Computed values

Sn3SiS4Se4 [P-3m1]
functional: vdW-DF
remark: doubtful: the gap is so narrow that the bands may be inverted
hole conductivity effective mass (directional harmonic mean): 0.588 m₀

InGaP2 [Pmn21]
functional: r²SCAN
hole conductivity effective mass (directional harmonic mean): 0.213 m₀

alpha-disodium disulfide, under biaxial strain of +2.4% in the (0001) plane, other dimensions fixed
functional: GGA-PBE
hole conductivity effective mass (directional harmonic mean): 1.106 m₀
E_strained − E_unstrained: 4.623 meV/atom
mean biaxial stress (tension positive): 1.526 GPa

Cd2TeSe [Cm], +3% uniaxial strain along [010]
functional: GGA-PBE
hole conductivity effective mass (directional harmonic mean): 0.143 m₀
E_strained − E_unstrained: 3.338 meV/atom
applied uniaxial stress (σ > 0 for tension): 1.123 GPa

KLaSn2O6 [P4/mmm]
functional: GGA-PBEsol
remark: doubtful
hole conductivity effective mass (directional harmonic mean): 1.935 m₀

Li2CdSnS4 [Pmn21], +2.4% biaxial strain in the (001) plane
functional: rev-vdW-DF2
hole conductivity effective mass (directional harmonic mean): 0.580 m₀

TiSi2O6 [C222], at the lattice parameters of Si2GeO6
functional: GGA-PBEsol
hole conductivity effective mass (directional harmonic mean): 2.002 m₀

TaNb2VO10 [Pm], under 1.5 GPa pressure
functional: PBE+U
hole conductivity effective mass (directional harmonic mean): 2.210 m₀

PbSnI6 [R3], -2.4% uniaxial strain along [11-20], other dimensions held
functional: PBEsol+D3
hole conductivity effective mass (directional harmonic mean): 0.997 m₀

Rb3GaP2 [C2/c], at the lattice parameters of K3GaP2
functional: PBE+D3(BJ)
hole conductivity effective mass (directional harmonic mean): 1.535 m₀

In2Ga3AlAs6 [P1], -1.2% isotropic strain within the (001) plane
functional: GGA-PBEsol
remark: doubtful: it relaxed to a cell whose proportions differ from the given one's by over 8%
hole conductivity effective mass (directional harmonic mean): 0.065 m₀
E_strained − E_unstrained: 3.400 meV/atom
mean biaxial stress (tension positive): -1.817 GPa

Ba2Bi2O2Se3 [C2/m]
functional: GGA-PBE
remark: doubtful
hole conductivity effective mass (directional harmonic mean): 0.527 m₀

W3MoS8 [P-6m2], +1.5% shear deformation between [1-100] and [0001]
functional: PBE+D3(BJ)
hole conductivity effective mass (directional harmonic mean): 0.673 m₀
E_strained − E_unstrained: 0.266 meV/atom
shear stress: 0.324 GPa

GeSiO4 [I41md], +2.25% uniaxial strain along [001], other dimensions held
functional: GGA-PBEsol
hole conductivity effective mass (directional harmonic mean): 1.238 m₀
applied uniaxial stress (σ > 0 for tension): 12.98 GPa

Ge3Si3N8 [R3]
functional: PW91
remark: doubtful
hole conductivity effective mass (directional harmonic mean): 1.340 m₀

BiIn2GaO6 [R3]
functional: GGA-PBEsol
hole conductivity effective mass (directional harmonic mean): 1.951 m₀